| crystal | space group | theory | ΔH_mix relative to Cu2GeS3 (Cc) and Ag2GeS3 (Cc) [meV per atom] |
|---|---|---|---|
| AgCu3Ge2S6 | P1 | DFT (PBEsol) | 7.587 |